We ran HISS on an As dangling bond with mixed Al/Ga/In back bonds (one of each) near the As-terminated In0.5Ga0.5As(001)/Al2O3 interface (1.1 Å into the In0.5Ga0.5As from interface 1, the upper As-terminated (001) face of In0.5Ga0.5As against Al2O3, total charge 0, reaction: among the atoms of As• + NH3, a step that breaks As-As and N-H and forms As-H and As-N) (remark: one path at one site in one model; an end point may not be fully relaxed; not checked against measurements) and found that its initial-state energy relative to the isolated neutral dangling bond and gas-phase NH3 is -0.37 eV and its FS energy referenced to the separated reactants, neutral dangling bond and gas-phase NH3 is 0.36 eV.